## rhombohedral Al2 O6 Sc1 Y1 (R32)
RPBE results
remark: doubtful: the cell and its end members may not have kept one structure
energy of mixing from YAlO3 and ScAlO3 in the R-3c structure: 13.19 meV/atom